{"compound": "a 6-atom Sb cluster on monolayer 1T-SnS2", "system": "lowest heaped or upright form", "method": "r²SCAN+rVV10", "shortest Sb-Sb internuclear distance in the cluster [angstrom]": 2.84, "shortest bond length to surface S [angstrom]": 3.33, "Q_Bader of the cluster [e]": 0.25, "total Hirshfeld spin moment of the cluster [μB]": 0.0, "cluster/support interaction energy with the isolated cluster kept at its adsorbed geometry (positive for attraction) [eV]": 0.82}